1. hexagonal-diamond Ge: GGA-PBE frequency of the lowest Γ-point optical mode (negative values denote imaginary frequencies) 53.17 cm-1